Simulation summary

compound; symmetry; case; functional; remark; calculated electronic band gap [eV]
FeCuAs2O6; R3, no. 146; -; HSE06; doubtful; 0.5
Hf2MnCo3; P63/mmc, no. 194; -; r2SCAN; not the ground state; 0.0
SiGe3N4O2; P1, no. 1; under biaxial strain of +1.5% in the (001) plane; HSE06; -; 4.8
MgCdZn2O4; R3m; +2% uniaxial strain along [0001]; HSE06; -; 1.9